First-principles data

Q: What does DFT-LDA give for a sheet of Hf3TiSe8?
A: The computed band gap is 0.00 eV.

Q: What does HSE06 hybrid DFT give for InGaAl2N4 (space group P-42m, tetragonal) (at 5 GPa)?
A: The computed band gap is 3.16 eV.